Simulation summary

formula & space group & functional & remark & ScPd5Ge2–LaPd5Ge2 mixing energy (Immm endmembers as reference) [meV per atom] \\
\hline
Pd10ScLaGe4 & No. 12 & optB88-vdW & doubtful: it includes the strain energy of another functional's geometry & 4.714 \\